First-principles data

[r2SCAN] K₃MnO₃Se in R3c, No. 161: shear modulus = 13.6 GPa, Young's modulus = 35.1 GPa, Poisson ratio = 0.29, density = 2.83 g/cm³, hydrostatic bulk modulus = 27.6 GPa, universal anisotropy index = 0.19
[r2SCAN] Ba2Ir2Ge2B in C2/m: shear modulus = 32.3 GPa, Young's modulus = 82.4 GPa, Poisson ratio = 0.28, density = 8.24 g/cm³, hydrostatic bulk modulus = 59.7 GPa, universal anisotropy index = 0.73
[r2SCAN+U] Ag₂ZnCoF₆ in P2₁/c, No. 14: shear modulus = 25.3 GPa, Young's modulus = 69.9 GPa, Poisson ratio = 0.38, density = 6.04 g/cm³, hydrostatic bulk modulus = 99.2 GPa, universal anisotropy index = 0.09
[r2SCAN] Sc₈PtCu₂ in C2/m, No. 12: shear modulus = 37.3 GPa, Young's modulus = 96.7 GPa, Poisson ratio = 0.30, density = 5.03 g/cm³, hydrostatic bulk modulus = 78.4 GPa, universal anisotropy index = 0.83
[r2SCAN] O3-NaRhO₂: shear modulus = 76.0 GPa, Young's modulus = 192 GPa, Poisson ratio = 0.26, density = 6.11 g/cm³, hydrostatic bulk modulus = 129 GPa, universal anisotropy index = 0.73
[r2SCAN+U] V₂(SO₄)₃ in C2/c, No. 15: shear modulus = 44.9 GPa, Young's modulus = 113 GPa, Poisson ratio = 0.26, density = 3.24 g/cm³, hydrostatic bulk modulus = 72.2 GPa, universal anisotropy index = 1.1
[r2SCAN] GaSnAsO₆ in P3̄1c, No. 163: shear modulus = 122 GPa, Young's modulus = 310 GPa, Poisson ratio = 0.27, density = 6.51 g/cm³, hydrostatic bulk modulus = 220 GPa, universal anisotropy index = 0.16
[r2SCAN] Li₂CoSnS₄ in Pc, No. 7: shear modulus = 19.0 GPa, Young's modulus = 49.6 GPa, Poisson ratio = 0.30, density = 3.13 g/cm³, hydrostatic bulk modulus = 41.9 GPa, universal anisotropy index = 0.22 [measured: density = 3.139 g/cm³ (monoclinic, calculated from X-ray cell)]